monoclinic La<sub>3</sub>Fe<sub>2</sub>Ge<sub>4</sub> in C2/m, +3.6% shear strain between [100] and [010]; BEEF-vdW; electronic density of states near the Fermi level (within about 0.2 eV) 0.843 states/eV per atom; spin polarization ratio near the Fermi energy -20.75 %; maximum spin magnetic moment on a single atom 0.617 μB
hexagonal Pd<sub>3</sub>Fe in P6<sub>3</sub>/mmc; PBEsol; electronic density of states near the Fermi level (within about 0.2 eV) 0.685 states/eV per atom; spin polarization ratio near the Fermi energy -49.03 %; maximum spin magnetic moment on a single atom 3.179 μB; vs observed: Pd3Fe (phase not stated): ordered moment = 3 μB (for Fe)
monoclinic Rh<sub>2</sub>NiCu<sub>2</sub>Al<sub>5</sub> in Cm; r2SCAN; electronic density of states near the Fermi level (within about 0.2 eV) 0.377 states/eV per atom
tetragonal ScPt<sub>2</sub>Hg in P4/mmm; r²SCAN+SOC; electronic density of states near the Fermi level (within about 0.2 eV) 0.470 states/eV per atom; Fermi velocity averaged over the Fermi surface 5.073 10⁵ m/s
rhombohedral PtNi<sub>2</sub>Ge<sub>4</sub> in R-3m, +1.2% biaxial strain in the (0001) plane; HSE06; electronic density of states near the Fermi level (within about 0.2 eV) 0.258 states/eV per atom; elastic strain energy 3.881 meV per atom; average of the two in-plane principal stresses (tension taken as positive) 3.329 GPa
cubic BaLaPt<sub>4</sub> in F-43m; WC; electronic density of states near the Fermi level (within about 0.2 eV) 0.660 states/eV per atom
orthorhombic CaNiSi<sub>2</sub> in Cmcm; LDA; electronic density of states near the Fermi level (within about 0.2 eV) 0.402 states/eV per atom
tetragonal SnNi<sub>4</sub>S<sub>4</sub> in I-42m; r²SCAN+rVV10; electronic density of states near the Fermi level (within about 0.2 eV) 0.696 states/eV per atom